DFT results

LDA on r2SCAN+rVV10 geometries predicts that a free-standing (011) film of 8 cation layers cut from polar orthorhombic (Pca21) HfO2 (polar axis c, with 1 HCl taken up on each face per 37 Å² cell) (remark: not checked against measurements; includes the effect of the field from its faces' net charge; it may have no barrier to the lower form; only metastable) has a slab energy in excess of the bulk crystal and free HCl at 0 K, divided by the total area of both surfaces of 0.890 J/m2 and a formation energy relative to monoclinic P21/c bulk and gas-phase HCl at 0 K of 306.5 meV per cation.